Q: What does ωB97M-V//r2SCAN+rVV10 give for the etch step (*CH2)2(*O)SiF + HF(g) → (*CH2)(*O)SiF2 + *CH3 (HF breaking the Si-C back bond; CH2 in place of two of the site's O neighbours) on silanol-terminated alpha-cristobalite SiO2 (101) surface, 4.9 OH nm⁻², all single silanols (cell area 1.63 nm²) (remark: r2SCAN+rVV10 missed its lab check on barriers)?
A: The activation barrier (from the adsorbed state) is 2.33 eV, the transition-state energy (relative to the separated reactants) is 1.71 eV and the reverse barrier is 2.68 eV.